1. KHS in P21/m, +2.4% biaxial strain in the (001) plane: PBEsol+D3 calculated smallest valence-to-conduction band gap at the same k-point 3.170 eV
2. GaAgP2Se6 in C2: LDA (remark: doubtful: the gap is so narrow that the bands may be inverted) average electron effective mass 0.17 m0
3. AuCaSrSb in F-43m, uniaxial strain ε = +1.5% along [100]: HSE06 lowest optical-branch frequency at the BZ center (negative for an imaginary mode) 41.29 1/cm
4. ZnMnLa6N2 in I4/mmm, (110)-plane biaxial strain: -2.4%: r2SCAN (remark: doubtful) E(ε) − E(0) 7.717 meV per atom, average of the two in-plane principal stresses (tension taken as positive) -2.006 GPa
5. AlCu2Nb in P6_3/mmc: r2SCAN-L electronic DOS in a window of about ±0.2 eV centered on the Fermi energy 0.328 states/eV per atom
6. TaAl in P213: rMS-RPBEl atomic volume 17 A^3/atom
7. PdMo3 in Pm-3n, constrained to the Nb3Pd lattice: mBEEF calculated energy band gap 0.0 eV
8. SnCu4Pd in F-43m: PET-MAD-S 1.6 (machine-learned potential) vL (polycrystal) 4.195 km s⁻¹, transverse sound velocity vt of the polycrystalline aggregate 1.935 km s⁻¹, θD from the mean sound velocity 271.7 K